Task: estimate the optB88-vdW on rev-vdW-DF2 geometries result for an ordered monolayer of the sulfonic acid C4H10O3S (R-SO3H → RSO3* + ½ H2, R = butyl) on clean TiN(100) surface (4.48 molecules per nm², 2 per cell) (remark: not checked against measurements; noisy by about 0.05 eV).
Answer: work function of the uncoated surface 3.18 eV

Task: estimate the optB88-vdW on rev-vdW-DF2 geometries result for an ordered monolayer of the phosphonic acid C11H25O4P (R-PO(OH)2 → RPO3H* + ½ H2, R = 11-hydroxyundecyl) on clean Al(111) (3.63 molecules per nm², 1 per cell) (remark: not checked against measurements; noisy by about 0.05 eV).
Answer: work function of the uncoated surface 4.23 eV